| crystal | space group | theory | formation energy per atom [eV/atom] |
|---|---|---|---|
| Sc₂Nb₂AlC₂Cl | R-3m, no. 166 | r2SCAN | -0.98 |